According to LDA, NaIBr2 (P63/mmc) has a conduction-band effective mass of 0.39 m0.
According to HSE06, Be4HfZr (C2/m, monoclinic) has a N(E) within ~0.4 eV of E_F of 0.452 states/eV per atom and a mixing energy relative to Be2Hf and Be2Zr in the P6/mmm structure of 0.366 meV/atom.
According to HSE06, gold incorporated on the indium sublattice (Au_{In}) in chalcopyrite silver indium sulfide (I-42d, tetragonal) (1 of 8 replaced) has a theoretical largest eigenvalue gap in the neighborhood of the Fermi level of 1.085 eV and a theoretical energy of the lowest unoccupied state relative to the highest occupied state of 0.000 eV. Experiment gives undoped AgInS2 (chalcopyrite, I-42d) a band gap of 1.87 eV (direct).
According to LAK, a neutral Nb-on-W antisite (next to 4 V and 4 W) in NbVW2 (F-43m) (32-atom cell) has a N(E) within ~0.4 eV of E_F of 0.906 states/eV per atom.
According to r2SCAN+rVV10, manganese incorporated on the tantalum sublattice (Mn_{Ta}) (site 1 of 2) in 6R-tantalum disulfide (1 of 8 replaced) (remark: doubtful) has a spin polarization near E_F of 1.04 % and a M_tot per cell of 5.826 μ_B.
According to HSE06, Cu4NiRh (P4/mmm, tetragonal) has a theoretical bandgap of 0.00 eV.
According to r2SCAN, iridium incorporated on the platinum sublattice (Ir_{Pt}) (site 1 of 4) in AgPt9V2 (P4/mmm, tetragonal) (1 of 18 replaced) has an energy of substitution of 0.85 eV.
According to PBEsol, CdS3Se2Zn4 (I-4m2, tetragonal) (remark: doubtful) has an ε_s of 10.0.
According to r2SCAN, Ag5Sn(100) (Cmmm, orthorhombic) (8.4 Å thin film) has a surface formation energy of 0.88 J/m^2.
According to rVV10, S substituting for I in CaMn2I6 (P-31m) (1 in 18) has a theoretical largest eigenvalue gap in the neighborhood of the Fermi level of 0.866 eV and a theoretical energy of the lowest unoccupied state relative to the highest occupied state of 0.000 eV.
At the EAM (force field) level, Al6CoNi (R3m, rhombohedral) shows a frequency of the lowest Γ-point optical mode (negative values denote imaginary frequencies) of 46.85 1/cm.
According to r2SCAN, lithium incorporated on the cobalt sublattice (Li_{Co}) (site 1 of 2) in Co2Si (dicobalt silicide) (Pnma, orthorhombic) (1 of 16 replaced) has a N(E) within ~0.4 eV of E_F of 0.651 states/eV per atom, a spin polarization near E_F of -27.46 %, a M_tot per cell of 9.792 μ_B and a largest local spin magnetic moment μ_spin of 1.179 μ_B.